formula; symmetry; case; theory; K–As nearest-neighbour bond length for charge -2 [angstrom]; off-center displacement of K (charge state -2) [angstrom]
ordered AlSb₀.₅As₀.₅; P-4m2; K_{Al} center, atomically ordered alloy; DD-RSH-CAM; 2.92; 1.00